Rb4Ce3NpS8 (R-3m) by HSE06 -> calculated band gap 2.00 eV
NiAmAtO6 (P312) by HSE06 -> calculated band gap 0.39 eV
Na2LiBiMg2O6 (C2/m) by r2SCAN -> calculated band gap 2.70 eV
C9H15NO7 (P21, No. 4) by r²SCAN+rVV10 -> calculated band gap 3.89 eV
Cs2ThS3 (C2/m) by HSE06 -> calculated band gap 3.63 eV
CuAu-ordered copper indium telluride (P-4m2, No. 115) by HSE06 -> calculated band gap 0.87 eV [experiment: CuInTe2 (chalcopyrite, I-42d): band gap = 0.95 eV (298 K)]
bismuth zinc titanate (P4mm, No. 99) by HSE06 -> calculated band gap 2.57 eV
Zn2DyGdAs2O2 (P4mm, No. 99) by HSE06 (remark: 4f levels left out) -> calculated band gap 1.75 eV
NbAu3Se4 (P-43m, No. 215) by r²SCAN+rVV10 -> calculated band gap 0.69 eV
AgCmTe2 (P-421m, No. 113) by HSE06 -> calculated band gap 1.54 eV
DyPm2K3Se6 (C2/m, No. 12) by HSE06 (remark: 4f levels left out) -> calculated band gap 2.65 eV
C34H8Cu4F20 (P-1, No. 2) by r²SCAN+rVV10 -> calculated band gap 2.32 eV